[PBEsol+U] titania (TiO₂) (Pnma), (001) facet, 18.0 Å slab (remark: doubtful: it includes the strain energy of another functional's geometry): γ_surf = 0.8 J/m² [experiment: TiO2 (rutile, P42/mnm): mean surface energy = 2.2 J/m² (surface enthalpy)]
[GGA-PBE] ordered Sn₀.₈₇₅Si₀.₁₂₅ (I4̄2m): atomic volume = 27 A^3/atom
[GGA-PBE] ordered CdS₀.₅Se₀.₅ (P3m1), chlorine substitutional on sulfur (Cl_S), 1 out of 9: a = 4.325 angstrom, lattice constant c = 7.046 angstrom, mean dopant-site bond length (CN = 4) = 2.876 angstrom, change in average atomic volume = 2.110 %
[GGA-PBEsol] HfZrTi2O8 (C222), neutral O vacancy (next to 2 Ti and 1 Zr), 36-atom cell, from the pure elements: defect formation energy = 5.2 eV
[GGA-PBEsol] Cd₃SSe₂ (Imm2), (010) facet, 6.4 Å slab: EA = 4.1 eV
[r2SCAN meta-GGA] t-lanthanum vanadate, (100) facet, 7.5 Å slab: valence band maximum below the vacuum level = 7.3 eV
[r²SCAN+rVV10] ordered MoS₁.₅Te₀.₅ (P3m1), neutral molybdenum self-interstitial (Moᵢ), 24 atoms per supercell (remark: doubtful: the cells may differ in a second way, such as a distortion that only some of them made, so their differences needn't come from the stated change): displacement d_max of the most displaced host atom = 1.003 angstrom
[GGA-PBEsol] B2 BeCo, (110) facet, 10.9 Å slab: γ_surf = 3.1 J/m²
[PW91] Ga₂NP (P3m1), (112̄0) facet, 3.6 Å slab (remark: doubtful: it includes the strain energy of another functional's geometry): γ_surf = 0.5 J/m²
[r²SCAN+D3(BJ)] Ga (Cmce), (010) surface, 3.8 Å film (remark: doubtful: it includes the strain energy of another functional's geometry): γ_surf = 0.9 J/m² [experiment: Ga (Cmce): mean surface energy = 0.77 J/m² (293 K)]
[r²SCAN+D3(BJ)] 3R-MoSe2 (R3m): a = 3.305 angstrom, lattice constant c = 19.45 angstrom, mass density = 6.871 g/cm^3, ⟨dNN⟩ = 2.526 angstrom, mean interlayer distance = 6.485 angstrom [experiment: a = 3.296 Å (3R); MoSe2 (P63/mmc): density = 6.9 g/cm³]
[DFT-LDA] iridium (Ir), (111) facet, 8.9 Å slab (remark: doubtful: it includes the strain energy of another functional's geometry): γ_surf = 2.8 J/m²
[HSE06+D3(BJ)] ordered Ge₀.₅Si₀.₅O₂ (Cmmm), nitrogen substitutional on oxygen (N_O) (next to 1 Ge and 2 Si), 1 out of 16: theoretical ε(lowest unoccupied) − ε(highest occupied) = 2.986 eV
[revTPSS] Al₆Cu₂Pt (P3̄m1), silicon substitutional on aluminum (Si_Al) (next to 1 Cu and 3 Pt), 16.7% Si-doped: DOS near EF (about ±0.4 eV) = 0.283 states/eV per atom
[vdW-DF] hexagonal hafnium diboride, (112̄0) facet, 6.3 Å slab (remark: doubtful: it includes the strain energy of another functional's geometry): γ_surf = 3.4 J/m²
[PBE+D4] InN (F-43m), (110) surface, 5.3 Å film: valence band maximum below the vacuum level = 5.1 eV